DFT results

the reaction CH3C(CH3)OH* → CH3C(CH3)O* + H* on Ru(0001) was studied in rev-vdW-DF2 (remark: this method missed its lab check), where its activation energy (E_a) relative to the adsorbed reactant state equals 0.73 eV.
the decomposition of adsorbed SiH2OC(CH3)(CHC(CH3)(O)) to adsorbed acetylacetonate and adsorbed SiH2 on the silicon-terminated (111) surface of NiSi2 (acac: acetylacetonate) was studied in rev-vdW-DF2 (remark: this method missed its lab check), where its activation energy (E_a) relative to the adsorbed reactant state equals 1.12 eV.
the reaction Mo((CH3)3CN)2(N(CH3)2)2* → Mo(CH3C(CH2)(CH3)N)((CH3)3CN)(N(CH3)2)2* + H* on Mo(110) was studied in r2SCAN+rVV10//rev-vdW-DF2 (remark: the same calculation in rev-vdW-DF2 missed its lab check), where its activation energy (E_a) relative to the adsorbed reactant state equals 0.80 eV and its saddle-point energy with respect to the gaseous reactant equals -4.48 eV.
the reaction Ti(CH3)2Cp2* → Ti(CH3)Cp2* + CH3* on Si-terminated C49-TiSi2(021) (axes a < c < b) was studied in optB88-vdW//rev-vdW-DF2 (remark: the same calculation in rev-vdW-DF2 missed its lab check; only an estimate, as no saddle converged), where its activation energy (E_a) relative to the adsorbed reactant state equals 0.30 eV and its saddle-point energy with respect to the gaseous reactant equals -1.00 eV.
Within r2SCAN+rVV10//rev-vdW-DF2, the elementary step Mo(CO)3* → Mo(CO)2* + CO* on the Mo/N termination of β-Mo2N(001) (remark: the same calculation in rev-vdW-DF2 missed its lab check; the saddle has no imaginary mode on a rigid slab) is found to have an activation energy (E_a) relative to the adsorbed reactant state of 0.27 eV.
Within RPBE//rev-vdW-DF2, Al(CH3)F(ads) → AlF(ads) + CH3(ads) on Rh(111) is found to have an activation energy (E_a) relative to the adsorbed reactant state of 0.05 eV.
the elementary step SiCl2N(CH3)2* + * → N(CH3)2* + SiCl2* on Si-terminated CoSi2(111) was studied in RPBE//rev-vdW-DF2, where its activation energy (E_a) relative to the adsorbed reactant state equals 0.78 eV.
Al(N(CH3)2)I(ad) dissociation to AlI(ad) + N(CH3)2(ad) over Al3Ta(110) with Al termination was studied in r2SCAN+rVV10//rev-vdW-DF2 (remark: the same calculation in rev-vdW-DF2 missed its lab check), where its activation energy (E_a) relative to the adsorbed reactant state equals 1.27 eV.
the elementary step CHCHCHC* + * → CHCHC* + CH* on Si-terminated Mo3Si(110) was studied in rev-vdW-DF2 (remark: this method missed its lab check), where its activation energy (E_a) relative to the adsorbed reactant state equals 1.37 eV.
Within r2SCAN+rVV10//rev-vdW-DF2, dissociation of adsorbed CH2CCHC into CHCCHC* and H* on Al-terminated θ-CuAl2(001) (remark: the same calculation in rev-vdW-DF2 missed its lab check; the surface itself rearranges) is found to have an activation energy (E_a) relative to the adsorbed reactant state of 1.64 eV.
HCN* → CN* + H* on Ni/Si-terminated NiSi(111) was studied in r2SCAN+rVV10//rev-vdW-DF2 (remark: the same calculation in rev-vdW-DF2 missed its lab check), where its activation energy (E_a) relative to the adsorbed reactant state equals 1.41 eV and its saddle-point energy with respect to the gaseous reactant equals -1.00 eV.
the decomposition of adsorbed BHN(C(CH3)(NCH3))(CH3) to adsorbed N,N'-dimethylacetamidinate and adsorbed BH over Cu(111) (Me-amd: N,N'-dimethylacetamidinate) was studied in optB88-vdW//rev-vdW-DF2 (remark: the same calculation in rev-vdW-DF2 missed its lab check), where its activation energy (E_a) relative to the adsorbed reactant state equals 1.09 eV.